1. SiOCH, modeled as methylated amorphous SiO2 with 2.8 Si-CH3 and 1.4 OH per nm², reaction O-H* + Hf(NMe2)4 → O-Hf(NMe2)3* + HNMe2 (Hf(NMe2)4 = tetrakis(dimethylamido)hafnium), cell footprint 1.45 nm²: ωB97M-V//r2SCAN+rVV10 (remark: not checked against measurements; one patch of a glass that a learned potential made; the slab may have a lower form) adsorbed-product state energy with respect to the isolated reactants -2.54 eV, reaction energy from the separated reactants to the separated products -1.67 eV, product desorption energy 0.87 eV
2. t-HfO2 (space group P42/nmc) co-doped with 3.12% Gd and 3.12% Sc on cation sites plus 1.56% compensating V_O per O site, σ = 0, single SQS configuration, Hf30GdScO63: DFT (LDA) (remark: the same calculation in r2SCAN+rVV10 missed its lab check; the tetragonal cell is distorted, and is tetragonal only on average) mean static dielectric constant at fixed strain 36.2, lowest eigenvalue of the clamped static dielectric tensor 20.7, middle principal static relative permittivity at fixed strain 39.4, highest principal static k value at fixed strain 48.6
3. the reaction CH3N(CH3)CH2CHN(CH3)CH3* + O* → CH3N(CH3)CHCHN(CH3)CH3* + OH* on Co(0001): RPBE//rev-vdW-DF2 activation barrier with respect to the separately adsorbed reactants 1.34 eV
4. gas-phase reaction Y(OMe)3 + H2O → Y(OH)(OMe)2 + MeOH: transition-state theory on CCSD(T)//PBE0-D3(BJ) (remark: not checked against measurements; the saddle lies below the separated products; the reactants first form a complex; the barrier from the reactants' complex may be much higher) log10 of the pseudo-first-order rate coefficient (s⁻¹) at 200 °C under 100 Pa of the co-reactant 6.6, log10 of the pseudo-first-order rate coefficient (s⁻¹) at 300 °C under 100 Pa of the co-reactant 6.7, log10 of the pseudo-first-order rate coefficient (s⁻¹) at 400 °C under 100 Pa of the co-reactant 6.8
5. gas-phase dissociative ionization e⁻ + Ru(allyl)Br(CO)3 → Ru(allyl)Br(CO)2 + CO⁺ + 2 e⁻: ωB97M-V//ωB97X-D3(BJ) (remark: not checked against measurements) minimum energy thermochemically required for the reaction at 0 K 15.65 eV
6. ligand-exchange channel of the gas-phase TiCl4 + SiH3N(CH3)2 reaction leading to Ti(N(CH3)2)Cl3 + SiH3Cl: transition-state theory with Eckart tunneling on r2SCAN-D4//ωB97X-D3(BJ) (remark: not checked against measurements) log10 of the high-pressure-limit rate constant (cm³ molecule⁻¹ s⁻¹) at 100 °C -21.3, log10 of the high-pressure-limit rate constant (cm³ molecule⁻¹ s⁻¹) at 200 °C -20.1, log10 of the high-pressure-limit rate constant (cm³ molecule⁻¹ s⁻¹) at 300 °C -19.3, log10 of the high-pressure-limit rate constant (cm³ molecule⁻¹ s⁻¹) at 400 °C -18.7
7. bare Ru(0001) surface, C atom (bonded to F and 2 C, and to Ru of the surface; C-F 1.38 Å, C-C 1.47 to 1.50 Å, C-surface Ru 2.15 Å) of intact adsorbed hexafluorobutadiene, surface concentration Γ = 0.99 nm⁻²: RPBE ΔSCF on r2SCAN+rVV10 geometries (remark: its lab check passed, but had no case like this) binding energy of the C 1s photoemission line (zero at the Fermi level, calibrated using one measured line) 285.51 eV
8. 4-layer stack of InSe in AbbA CaaC AbbA BccB stacking, stacking listed bottom to top, anions in uppercase: DFT (LDA) (remark: not checked against measurements) mean on-site electrostatic potential of layer 2 with respect to that of layer 1 (layers labeled from the bottom) 38.6 mV, mean on-site electrostatic potential of layer 3 with respect to that of layer 2 (layers labeled from the bottom) -15.2 mV, mean on-site electrostatic potential of layer 4 with respect to that of layer 3 (layers labeled from the bottom) -34.6 mV
9. Pt_Mo–H_ad defect pair in a free-standing trigonal-prismatic (2H) MoS2 monolayer: DFT-HSE06 (remark: such values missed their lab check) E(+2/+1) - E_VBM -0.37 eV, E_CBM - E(+2/+1) 2.59 eV, charge-state transition energy E(+2/+1) on the absolute vacuum scale -6.74 eV, E(+1/0) - E_VBM 0.69 eV, E_CBM - E(+1/0) 1.53 eV, charge-state transition energy E(+1/0) on the absolute vacuum scale -5.68 eV
10. diamond cubic Si (space group Fd-3m), Ge on Si's site next to a vacancy of Si, charge -1, spin 3/2, about C3v symmetry, nucleus: Si with 3 Si at 2.36 to 2.37 Å, with the most spin, mean of 3 alike: PBEsol on HSE06 geometries (remark: the ground state is unsure) Voronoi spin population of the atom 0.363 electrons
11. the gas-phase silylation Al(CH3)2Cl + SiH4 → Al(SiH3)(CH3)Cl + CH4: PW6B95-D3(BJ)//ωB97X-D3(BJ) (remark: not checked against measurements) enthalpy barrier at 298 K with respect to the free reactants on the singlet potential energy surface 135.1 kJ/mol
12. the reaction AlBr3* → AlBr2* + Br* on Al-terminated Al3Ti(110): rev-vdW-DF2 aluminum-bromine distance in the activated complex (bond being broken) 3.06 Å, magnitude of the imaginary frequency at the transition state in the rigid-slab approximation 47 cm-1, total net Bader charge of the adsorbed species in the TS geometry -1.39 e, ZPE difference between transition state and initial state -0.01 eV